DFT results

amorphous multicomponent oxide with In, Ga and Zn cations in a mole ratio of 1:3:2, 16 O atoms (those within 4 Å of the defect) at an O vacancy holding one H (charge -1; as H on metal; the missing O was bonded to 2 Ga and 1 Zn; nearest metals Zn at 1.2 Å, Ga at 1.8 Å, Ga at 2.2 Å, Zn at 3.1 Å and Zn at 3.6 Å); r2SCAN meta-GGA (remark: not checked against measurements; a learned potential made the glass; metals trap two of the electrons, and in HSE06 such forms are almost never as stable as charge +1; includes a lasting rearrangement of the glass; without the cell's charged background, about 0.2 eV higher per unit of positive charge); mean O 1s ΔBE (initial state, same atoms, defective minus defect-free) 0.03 eV
gaseous CH2FCH=CH2, name: 3-fluoropropene; ωB97X-D3(BJ); least positive Hirshfeld partial charge among the CH2 groups 0.00 e; maximum Hirshfeld partial charge among the CH2 groups 0.13 e; stockholder (Hirshfeld) charge on the CH group -0.02 e; F Hirshfeld charge -0.11 e